Simulation summary

With PBE+D3(BJ), we obtain for ZnCdCl3Br [P3m1] (remark: doubtful: the cell and its end members may not have kept one structure) an enthalpy of mixing ΔH_mix from the P3m1 end members Cd2Cl3Br and Zn2Cl3Br of 13.7 meV atom⁻¹.